Simulation summary

Calculations on a neutral Pd vacancy (site 3 of 4) in BaPd8P2 in C2/m (33-atom cell) with r2SCAN+SOC yield a D(E) averaged from about 0.4 eV below to about 0.4 eV above E_F of 0.407 states/eV per atom.
With r2SCAN+rVV10, we obtain for the F_O defect (site 1 of 3) in RuO2 in C2/m, No. 12 (1/24 substitution) a D(E) averaged from about 0.4 eV below to about 0.4 eV above E_F of 0.599 states/eV per atom.
With PBEsol, we obtain for the Vac_Al^{0} defect in TiVAl2 in P4/mmm, No. 123 (simulation box of 36 atoms) a D(E) averaged from about 0.4 eV below to about 0.4 eV above E_F of 0.835 states/eV per atom.
Calculations on the P_Sn defect (next to 2 Ge, 1 Si and 1 Sn) in Sn3Ge3Si2 in Pm, No. 6 (1/12 substitution) with LDA yield a D(E) averaged from about 0.4 eV below to about 0.4 eV above E_F of 0.156 states/eV per atom.